Simulation summary

[PBEsol] hexagonal HgPdRa (space group P6₃/mmc): ωln = 5.5 meV, electron–phonon coupling constant times mean square phonon energy = 14 meV²
[PBEsol] hexagonal Sn₃Pt₂PdAc₃ (space group P6̄2m): ωln = 9.3 meV, electron–phonon coupling constant times mean square phonon energy = 30 meV²
[PBEsol] tetragonal Ru₂ThP₂ (space group I4/mmm): ωln = 18.8 meV, defect-free London length λL = 62 nm, ξ0 (clean limit) = 1331 nm, electron–phonon coupling constant times mean square phonon energy = 250 meV², thermodynamic critical field Hc at 0 K = 3 mT
[PBEsol] MgPt (space group P4/mmm): ωln = 13.0 meV, electron–phonon coupling constant times mean square phonon energy = 48 meV²